DFT results

compound; space group; system; functional; remark; log10 of the solubility in S atoms per host atom (100 °C); log10 of the solubility in S atoms per host atom (400 °C); log10 of the solubility in S atoms per host atom (800 °C)
Co; P6_3/mmc; vacancy-trapped sulfur, ferromagnetic phase exposed to S2 at 1 bar, equilibrated vacancy population, in the absence of compound formation; RPBE; not checked against measurements; -8.1; -5.9; -4.8